First-principles data

compound; symmetry; functional; ħω_max [meV]
Ca-La-Pt-Zn compound CaLaPtZn; Amm2, no. 38; PBEsol + SOC; 24
ZrTaC2; R-3m; r2SCAN; 86
zirconium antimonide ZrSb; P2_13, no. 198; r2SCAN; 26
C15 TaCr2; -; r2SCAN; 52
Ho-Au-In compound Ho2Au2In; P4/mbm, no. 127; r2SCAN; 18
barium platinum phosphide BaPtP; P2_13, no. 198; r2SCAN; 42
Zr2SbP; P63/mmc; PBEsol + SOC; 48
Ho-Pt compound HoPt; Pnma, no. 62; r2SCAN; 18